DFT results

formula	space group	system	functional	remark	σn(T = 150 K) for direct multiphonon capture of an electron at a defect of charge +1 [cm²]
monoclinic HfO2	P21/c	interstitial Ir, net spin 0 μB at charge +1 and 1 μB at charge 0	HSE06 + one-dimensional multiphonon theory	one charge is never the lowest (negative U); the carrier changes its orbital on the way; from an extrapolated curve; such values missed their lab check badly, and real capture can be far faster	1.8e-15